compound	case	theory	remark	result
a-SiO2 surface, OH coverage 4.1 nm⁻²	etch step (*O)3Si(OH) + HF(g) + HF(g) → (*O)3SiF + HF(g) + H2O(g) (HF replacing OH, with a second HF as the proton's relay), one Si at the site coordinated before the step to O at 1.59, 1.61, 1.64 and 1.65 Å, 1.45 nm² simulation cell	transition-state theory on ωB97M-V//r2SCAN+rVV10 with a CCSD(T) cluster correction	r2SCAN+rVV10 missed its lab check on barriers; one patch of a glass that a learned potential made; one site of one small amorphous model; the surface is metastable, as it has a lower form	log10 of the rate constant of crossing the barrier in s⁻¹ (from the adsorbed state, 25 °C) -11.2; log10 of the rate constant of crossing the barrier in s⁻¹ (from the adsorbed state, 250 °C) -1.3; log10 of the rate constant of crossing the barrier in s⁻¹ (from the adsorbed state, 600 °C) 4.0
clean Ge(001)-(2×1)	reaction PH2C(CH3)3(g) → PHC(CH3)3* + H* (dissociative adsorption) at neighbouring atoms of two dimers in one row (bare Ge and bare Ge), 2.56 nm² simulation cell	transition-state theory on RPBE//r2SCAN+rVV10	r2SCAN+rVV10 missed its lab check on barriers	log10 of the rate constant of crossing the barrier in s⁻¹ (from the adsorbed state, 300 °C) 6.1; log10 of the rate constant of crossing the barrier in s⁻¹ (from the adsorbed state, 400 °C) 7.1; log10 of the rate constant of crossing the barrier in s⁻¹ (from the adsorbed state, 500 °C) 7.8
β-Si3N4(0001) bearing 6.0 NH2 groups and 6.0 NH groups per nm²	reaction N-SiHCl2* + NH2 → N-SiHCl(NH2)* + Cl (ligand's substitution by a radical; following N-H* + SiHCl3 → N-SiHCl2* + HCl; the grafted Si is bonded to one NH of the surface), 1.50 nm² simulation cell	transition-state theory on rev-vdW-DF2//r2SCAN+rVV10	not checked against measurements; a barrierless path may exist; a higher saddle may lie on the way; a lower path may exist; an electron probably moves on adsorption; the products lie above the transition state; the surface has already gained unpaired spins	log10 of the rate constant of crossing the barrier in s⁻¹ (from the adsorbed state, 100 °C) -2.9; log10 of the rate constant of crossing the barrier in s⁻¹ (from the adsorbed state, 200 °C) 0.6; log10 of the rate constant of crossing the barrier in s⁻¹ (from the adsorbed state, 300 °C) 2.9; log10 of the rate constant of crossing the barrier in s⁻¹ (from the adsorbed state, 400 °C) 4.5